Computed values

## Pt5SnSb [P4/mmm], Cd substituting for Sb, 1 in 4
SevenNet-0 (machine-learned potential) results
energy of substitution: 0.71 eV

## Ti₇VSi₈ [No. 47], Ta_{Ti} (site 5 of 5), 1-in-14 replacement
HSE06 results
energy of substitution: 0.63 eV

## scheelite-type BaWO₄ [No. 88], Hf_{W}, 1-in-4 replacement
BEEF-vdW results
remark: doubtful: it includes the strain energy of another functional's geometry
energy of substitution: 2.35 eV

## BiTeO3I [P21/c], Sb substituting for Bi, 1 in 4
r2SCAN+D3(BJ) results
energy of substitution: 0.46 eV

## CuSbSe [No. 198], As_{Sb}, 1-in-8 replacement
LDA results
remark: doubtful: it includes the strain energy of another functional's geometry
energy of substitution: 0.15 eV

## ZrPtSi₂ [No. 63], Ga_{Si} (3-fold site), 1-in-36 replacement
LDA results
remark: doubtful: it includes the strain energy of another functional's geometry
energy of substitution: 0.54 eV

## C15 NbCo2 [Fd-3m], Rh substituting for Co, 1 in 16
r2SCAN results
energy of substitution: -0.32 eV

## NiB [No. 63], S_{B}, 1-in-12 replacement
r2SCAN results
energy of substitution: 2.99 eV